compound & symmetry & method & electronic density of states near the Fermi level (within about 0.4 eV) [states/eV per atom] \\
\hline
La2InGa & P4/mmm & optPBE-vdW & 0.766 \\